Calculated properties

Crystal	Symmetry	Case	Functional	Result
ordered LiTa0.5Nb0.5O3	R3, rhombohedral	-0.75% uniaxial strain along [0001]	PBEsol	lattice parameter a 5.149 angstrom; c-axis lattice parameter 13.69 angstrom; calculated density 6.081 g/cm^3; avg. NN distance r_NN 1.932 angstrom; minimum first-shell distance around Nb 1.899 angstrom; d_max from Nb to its first coordination shell 2.079 angstrom
ordered Cd0.25Zn0.75S0.875Se0.125	Cm, monoclinic	+1.5% biaxial strain in the (010) plane, other dimensions held	PBEsol	electron effective mass m* 0.14 m_e
AuAgHg2	Pmm2, orthorhombic	-0.75% biaxial strain in the (001) plane	vdW-DF-cx	D(E_F) 0.333 states/eV per atom
ordered Mg0.5Zn0.5TiO3	Cm, monoclinic	-	r2SCAN	electron effective mass m* 1.48 m_e